We ran phonons at Γ and the response to a field (r2SCAN+rVV10) on Ag2Ga2Te3S [C2, #5] (temperature: 600, bands: hse06, carriers: holes, doping: 19) and found that its static dielectric constant used in AMSET is 11.6 and its effective polar phonon frequency in energy units is 22 meV. We ran a photodiode's simulation (drift-diffusion, with HSE06's gap and AMSET on r2SCAN's bands) on GeBrF [Pnma, #62] (remark: for evenly absorbed light, since the calculation absorbs none) and found that its photodiode 3 dB bandwidth is 0.30 GHz and its saturation current density J_sat is 159.2 A/cm².